First-principles data

| crystal | symmetry | case | functional | remark | result |
|---|---|---|---|---|---|
| SiO2 (amorphous, dried, strained and exposed Si, free OH: 1.4/nm²) | - | O atom (in C7H6O; bonded to C, and to Si of the surface) of reacted benzaldehyde (inserted into a surface Si-O bond), coverage = 0.69/nm2 | HSE06 ΔSCF on r2SCAN+rVV10 geometries | its lab check passed, but had no case like this; one small patch, and a learned potential made the glass; the surface is metastable, as it has a lower form; other products may be lower | O 1s BE (vs. E_vac of the adsorbate-free surface, one-point calibration to experiment) 537.99 eV; O 1s core-level shift with respect to the substrate line -0.17 eV |
| rupture of the silicon–carbon bond of the low-k organosilicate model compound SiF3-CH3 by the OH⁻ anion in an aqueous medium | - | 1 further explicit water, etchant at 1 mol/L, associative path | DLPNO-CCSD(T)/CBS//B3LYP-D4 plus ωB97M-V/SMD solvation | this method missed its lab check; with so few waters the separated reactants lie too high, so the etchant seems too reactive | Gibbs energy change ΔG for forming the prereaction complex from the separated reactants at 25 °C 30.3 kJ mol⁻¹; Gibbs free energy difference ΔG at 25 °C of transition state 1 (Si-O formation accompanied by H transfer) with respect to the sum of the isolated reactants 33.7 kJ mol⁻¹; ΔG(INT) vs. separated reactants (adduct, 25 °C) -72.1 kJ mol⁻¹; Gibbs energy of the second transition state relative to the separated reactants (Si-O forms, Si-C breaks and H transfer, 25 °C) 81.3 kJ/mol; product-complex free energy at 25 °C, referenced to the free reactants -178.9 kJ mol⁻¹ |
| AlH(N(CH3)3)* → AlH* + N(CH3)3* on the Ni(111) surface | - | - | r2SCAN+rVV10//rev-vdW-DF2 | this method puts whole depositions too far uphill | ΔEr (each adsorbed species calculated separately) 0.18 eV |
| the gas-phase reaction Zn(C2H5)Br → ZnHBr + C2H4 | - | - | transition-state theory on ωB97M-V//PBE0-D3(BJ) with Lindemann falloff | this method missed its lab check on main-group rates | lg(k/s⁻¹) at 300 °C in 100 Pa of N2 -6.7 |
| reaction CCCHCCF* → CCCHCC* + F* on θ-CuAl2(001) | - | - | non-spin-polarized r2SCAN+rVV10//rev-vdW-DF2 | the same calculation in rev-vdW-DF2 missed its lab check; these minima needn't be the lowest | Ea (forward, from the last local minimum before the TS) 0.298 eV; reverse activation energy relative to the adjacent product-side local minimum 1.932 eV |
| pristine W(110) | - | reaction SiH3(NiPr2) → SiH3* + NiPr2* (SiH3(NiPr2) = (diisopropylamino)silane) at a full inhibitor layer of butanethiol (bound by BuSH → C4H9* + S* + ½ H2; 2.7 per nm²), lateral cell area: 1.48 nm² | r2SCAN+rVV10 | an unconfirmed saddle; the inhibitors move aside, over an unknown barrier | QTAIM charge of the reacting Si atom at the transition state 1.42 e; QTAIM charge of the reacting N atom at the transition state -1.12 e |
| a-In–Ga–Zn–O with cation ratio In:Ga:Zn = 10:1:1 | - | O atom (neighbours In at 2.06 Å (which has 4 O), In at 2.20 Å (6 O), In at 2.20 Å (6 O), In at 2.42 Å (5 O); 2.83 Å from the defect) at an O vacancy (charge 0; the missing O was bonded to 2 In and 1 Ga; nearest metals Ga at 1.8 Å, In at 2.1 Å, In at 2.6 Å, In at 3.1 Å and In at 3.2 Å), convolved with a 1 eV broadening function, energies calibrated on the observed peak of ZnO | LAK with a full core hole on r2SCAN geometries | such values missed their lab check; a learned potential made the glass; it may ionize in a larger cell | O K-edge absorption onset at a cross section of 0.25 Mb 531.24 eV; O K-edge XAS centroid (528–548 eV) 538.15 eV; X-ray absorption peak energy Ep (O K edge, 1st of 3 peaks) 533.5 eV; O K-edge NEXAFS peak energy (2nd peak out of 3) 539.1 eV; O K-edge XANES peak position (peak 3 of 3) 541.8 eV |
| β-Si3N4(0001) with 6.0 OH and 6.0 NH per nm² | - | etch step (*N)SiF3 + HF(g) + NH3(g) → *NH + NH3(g) + SiF4(g) (HF breaking the last Si-N back bond, with NH3 as the proton's relay; once the site has reacted with 2 HF), 1.50 nm² cell | HSE06-D3(BJ)//r2SCAN+rVV10 | r2SCAN+rVV10 missed its lab check on barriers; the surface is metastable, as it has a lower form | saddle-point energy relative to the separated-reactant asymptote -0.15 eV; reverse barrier from an intermediate 1.73 eV; overall Ea (max. rise from any state to a later one, incl. desorption) 1.37 eV |
| (Ca, Si)-codoped w-GaN with Ca on 12.5% and Si on 12.5% of cation sites | - | fully relaxed, single Ga36Ca6Si6N48 SQS | DFT-PBEsol | not checked against measurements | square of the thickness-mode electromechanical coupling factor kt 2.2 % |
| non-crystalline In2O3 | - | O atom (bonded to 4 In at 2.17 to 2.49 Å), pristine, quenched model 2 | LAK on r2SCAN geometries | such values missed their lab check; a learned potential made the glass | ¹⁷O QCC (C_Q) 1.37 MHz |
| oxygen vacancy defect in an amorphous SiO2 capacitor with top and bottom TaN(001) electrodes and 4.0 more oxygen atoms per nm² | - | 3.9 angstrom from the electrode's outer atomic plane at interface no. 1, inside non-crystalline SiO2, bonding partners 2 Si, 8.0×10¹³ per square centimetre | DFT-r2SCAN | one site in one model; in the electrode's N vacancy, the O ends in a void beside the site; not checked against measurements | energy change on transferring O from this site to an interstitial site within the gate metal (negative if favorable) 3.98 eV; scavenging energy for moving this site's O into an existing N vacancy in the electrode (negative = favourable) 3.87 eV |
| cobalt disilicide | No. 225 | nickel substitutional on silicon | DFT-r2SCAN | not checked against measurements | Ni impurity formation energy, referenced to bulk Ni and bulk Si 1.19 eV |
| gas-phase reaction WO2Br → WOBr + O | - | - | a collision-limit estimate on ωB97M-V//PBE0-D3(BJ) with Lindemann falloff | not checked against measurements | log10 of the upper limit to the rate constant in s⁻¹ at 300 °C in 100 Pa of N2 -46.2 |
| wurtzite Al0.67Sc0.33N(0001) film sandwiched between two Pt(111) electrodes under short-circuit boundary conditions | - | 8 cation planes thick, ordered alloy with zigzag chains of the rarer cation, fcc Pt strained to fit the film, abrupt single-domain model, with Si in place of all the outermost cations at its top interface, polarized away from the top interface | PBEsol on r2SCAN+rVV10 geometries | not checked against measurements | out-of-plane electric field in the film (negative when opposite to the polarization) 2.0 MV/cm |
| InMe3 adsorbed on TiN(111), with a full layer of O in the places of the next N | - | adsorbed without dissociation, 1.08/nm² | r2SCAN+rVV10 | not checked against measurements; an idealized termination; at best metastable, as a reacted form is lower in r2SCAN+rVV10 | E_slab+ads − E_slab − E_ads,free -0.67 eV |
| α-TeO2 | P41212 | interstitial Zn | DD-RSH-CAM | a lower state may be missing; the host's gap may be too wide; this method missed its lab check | E(2+/0) - E_VBM 2.98 eV; E_CBM - E(2+/0) 1.95 eV |
| ZB indium phosphide | - | oxygen substitutional on phosphorus, charge state -1, free-carrier scattering neglected, defect concentration 1 × 10²⁰ cm⁻³ | r2SCAN + T-matrix and Boltzmann transport | this method missed its lab check on dopants that give free carriers; the defect's scattering is probably a little low | loss of lattice thermal conductivity (LTC) at 300 K 55 %; excess thermal resistivity at 300 K 19 m K/kW |
| cobalt monosilicide | No. 198 | random substitution of silicon by germanium, 6% of Si sites, equivalent to 3.1 per 100 total lattice sites | LDA on PBEsol geometries | - | Fermi-level DOS per atom 0.17 states/(eV atom) |
| amorphous Al2O3 on an amorphous Si3N4 substrate | - | N atom (bonded to 3 Si at 1.69 to 1.71 Å; 1.2 Å into the amorphous Si3N4 from the interface) in a stack | r2SCAN ΔSCF on HSE06 geometries | atoms' shifts narrowly missed their lab check; one small model of the interface | N 1s chemical shift from the average binding energy in the bulk-like region of the amorphous Si3N4 0.21 eV |
| low-density amorphous structure of InGaZnO4 at 5.24 grams per cubic centimetre | - | In atom (bonded to 5 O at 2.05 to 2.22 Å), pristine, quenched model 1 | r2SCAN with semicore states | such values missed their lab check, which had only other elements; a learned potential made the glass | nuclear quadrupole interaction constant C_Q(¹¹⁵In) -189 MHz |
| ScNi4Sn | F-43m | r2SCAN structure | r2SCAN + Boltzmann transport with a constant mean free path | this method missed its lab check; the bands' parts of the mean Hall coefficient nearly cancel, so unequal scattering could change even its sign | ordinary RH (295 K, B → 0) 0.571 ×10⁻¹⁰ m³/C |
| elementary step CHCHCHCHCH* → CHCHCH* + C2H2* on Si-terminated RhSi(011) in the MnP structure (b < a < c setting) | - | - | rev-vdW-DF2 | - | r‡(C–C), breaking bond 2.14 Å; ν‡ (magnitude of the imaginary frequency, fixed slab) 349 cm⁻¹; q_ads(TS), net Bader charge -2.15 e; ZPVE correction to the forward barrier height -0.10 eV |
| gas-phase reaction cyclo[C(CH2)CHCHCHCH] → cyclo[C(CH)CHCHCHCH] + H | - | - | a collision-limit estimate on CCSD(T)//PBE0-D3(BJ) with Lindemann falloff | not checked against measurements | log10 of the upper limit to the rate constant in s⁻¹ at 300 °C in 100 Pa of N2 -25.3 |
| fragmentation of adsorbed SiF3CH3 into CH3 and SiF3 adspecies on Si-terminated t-MoSi2(112) | - | - | harmonic transition-state theory on rev-vdW-DF2 | this method missed its lab check on barriers | base-10 logarithm of the forward reaction rate constant in s⁻¹ at 200 °C -4.9; base-10 logarithm of the forward reaction rate constant in s⁻¹ at 300 °C -2.0; base-10 logarithm of the forward reaction rate constant in s⁻¹ at 400 °C 0.0; log10 kb (s⁻¹ per site, unit coverages) at 300 °C -8.7; log10 of the reaction probability per gas-surface collision at 300 °C -15.2 |